Compound & Case & Functional & Remark & Fraction of the CBM state localized on layer 1 from the bottom [%] & Fraction of the CBM state localized on layer 2 from the bottom [%] & Fraction of the CBM state localized on layer 3 from the bottom [%] & Fraction of the CBM state localized on layer 4 from the bottom [%] \\
\hline
a 4-layer stack of WS2 in AbA CaC AbA BcB stacking & sites lettered from the bottom, anions in capitals & HSE06 on r2SCAN+rVV10 geometries & not checked against measurements & 0.00 & 100 & 0.00 & 0.00 \\
a 4-layer stack of WSe2 in AbA BcB AbA BaB stacking & sites lettered from the bottom, anions in capitals & r2SCAN+rVV10 & not checked against measurements & 10 & 23 & 43 & 24 \\
MoSe₂ (4 layers, stacking order AbA CaC BcB CbC) & sites lettered from the bottom, anions in capitals & rev-vdW-DF2 with spin-orbit coupling & not checked against measurements & 6 & 25 & 47 & 22 \\
MoS₂ (4 layers, stacking order AbA CaC BcB CbC) & sites lettered from the bottom, anions in capitals & r2SCAN+rVV10 & not checked against measurements & 0.00 & 0.00 & 100 & 0.00 \\
4-layer stack of BN in Ab Bc Cb Ba stacking & sites lettered from the bottom, anions in capitals & HSE06 on r2SCAN+rVV10 geometries & not checked against measurements & 10 & 34 & 40 & 15 \\